1. CuSi2P3 (Imm2): PBE formation energy -0.2 eV/atom
2. Mn2O3 (Pbcn): r²SCAN+rVV10 formation energy -2.1 eV/atom; vs measured: Mn2O3 (cubic, Ia-3): formation enthalpy = -959 kJ/mol
3. Ni4CuAl3 (R-3m): PBE formation energy -0.5 eV/atom
4. beta-AgGaO2: PBE formation energy -1.1 eV/atom
5. Rb5LiO2S (P4/mmm): r²SCAN+rVV10 formation energy -1.3 eV/atom
6. RbTaBr6 (R-3): r²SCAN+rVV10 formation energy -1.3 eV/atom
7. GdBi2AuO6 (P2/m): r2SCAN formation energy -1.7 eV/atom
8. SrRh2As2 (P3221): r2SCAN formation energy -0.9 eV/atom
9. Cs3Ag2Cd3F12 (P1): PBE formation energy -2.1 eV/atom
10. calcium ferrite-type MgAl2O4: r2SCAN formation energy -3.2 eV/atom; vs measured: MgAl2O4 (spinel, Fd-3m): formation enthalpy = -2299.3 kJ/mol, or -3.4044 eV/atom (298 K)
11. double perovskite Ca2CrMoO6: r²SCAN+U formation energy -2.7 eV/atom
12. GaPO4 (C2): r2SCAN formation energy -2.3 eV/atom; vs measured: GaPO4 (trigonal, P3121): formation enthalpy = -1413 kJ/mol, or -2.441 eV/atom